HSE06 predicts that Hf_Sb in triclinic AuSbS2 [P-1] (substitution level 1/8) (remark: doubtful: it includes the strain energy of another functional's geometry) has a substitution energy of -2.15 eV.
r²SCAN predicts that Pb_In (site 2 of 2) in tetragonal Sc12ZnIn3 [P4/mmm] (substitution level 1/6) has a substitution energy of 0.02 eV.